Formula & System & Theory & Remark & Mean ΔE_rxn from zero up to this coverage [eV] \\
\hline
H adsorbed on clean Ge(100)-p(2×2) with tilted dimers, 3.1 atoms/nm² & reaction 1/2 H2(g) → H(surface), lateral cell area of 1.28 nm² & (RPA+rSE)@PBEsol//r2SCAN+rVV10 & r2SCAN+rVV10 missed its lab check on metals & -0.56 \\